Crystal	Case	Method	Remark	Harmonic wavenumber (intensity-weighted mean) [cm-1]
a-SiO2 with 4.1 surface OH sites per nm²	band of the Si-O stretch of OH bonded to Si (the lower in wavenumber of 2 such; 2 modes per cell) at the reacting site after the step O-H* + Si(nPr)(OMe)3 → O-Si(OMe)3* + C3H8, 1.5 nm² surface cell	rev-vdW-DF2	such values missed their lab check in r2SCAN+rVV10; one small patch, and a learned potential made the glass; the product may have lower forms	917